At the PBE+U level, triclinic Ba2Mn7F18 in P-1 shows an average volume per atom of 14.6 Å³/atom.
At the PET-OMat-S (machine-learned potential) level, trigonal TiNbW2Co8 in P3m1 (ε_biax = +1.5% in the (11-20) plane) shows an average volume per atom of 12.5 Å³/atom.
At the RPBE level, orthorhombic TaNbN2 in Pmma shows an average volume per atom of 11.0 Å³/atom.
According to PBE, orthorhombic SmCr2GeC in Cmcm has an average volume per atom of 14.9 Å³/atom.
According to PBE, orthorhombic La2YAl3O9 in Cmmm (ε_biax = +2% in the (001) plane) has an average volume per atom of 11.1 Å³/atom.
At the PET-OMat-S (machine-learned potential) level, tetragonal SrCuNiAs2 in I-4m2 (ε_biax = +0.75% in the (110) plane) shows an average volume per atom of 18.5 Å³/atom.
According to rigid-ion Morse (force field), tetragonal BaSrZr2O6 in P4/mmm (pressure: 12 GPa) has an average volume per atom of 13.8 Å³/atom.
At the PBE level, orthorhombic TaNb2N3 in Amm2 shows an average volume per atom of 10.9 Å³/atom.